SrN6 (space group Fddd) / TPSS / calculated Eg 3.98 eV
GeSbTe3 (space group R3m, No. 160), -0.8% [1-100] uniaxial strain / r2SCAN+rVV10 (remark: without LO-TO splitting) / highest-frequency Γ mode without LO–TO splitting 194 1/cm
PtRh2ErB (space group P4/mmm, No. 123) / r2SCAN / magnetic moment 0.59 Bohr magnetons per atom
Cu10CoNi (space group I4/mmm) / r2SCAN / calculated Eg 0.00 eV
Bi2Zn4IBr (space group I-4, No. 82) / PET-OMAD-S (machine-learned potential) (remark: without LO-TO splitting) / highest-frequency Γ mode without LO–TO splitting 204 1/cm
ZnHgCd2S4 (space group R3m, No. 160) / PET-MAD-S 1.6 (machine-learned potential) / modulus of rigidity (Hill average) 16.98 GPa / Young's modulus (Voigt–Reuss–Hill average) 46.63 GPa / second-order elastic constant C11 85.30 GPa / second-order elastic constant C12 47.31 GPa / second-order elastic constant C13 44.97 GPa / second-order elastic constant C33 107.0 GPa
PtMo2Ta (space group Ama2, No. 40) / PBEsol / Debye characteristic temperature from elastic data 350.5 K
Ba3W2N6 (space group I4/mmm) / HSE06 / near-Fermi-level density of states (DOS, window half-width ≈ 0.4 eV) 0.080 states/eV per atom